Formula & Theory & Breaking Hf-H bond distance at the TS [Å] & Modulus of the imaginary harmonic frequency of the transition structure on a rigid slab [cm-1] & Transition-state net Bader charge of the adsorbate [e] & Zero-point energy correction to the forward activation energy [eV] \\
\hline
loss of one H atom from adsorbed HfH(NH) to the Hf/N-terminated HfN(100) surface, leaving Hf(NH)* and H* & rev-vdW-DF2 & 3.95 & 178 & -0.76 & -0.07 \\